First-principles data

formula, space group, theory, remark, net magnetic moment [μB per atom]
FeNi2Ge, Fm-3m, HSE06, -, 0.92
MnAl2, P6/mmm, HISS, not the ground state, 1.29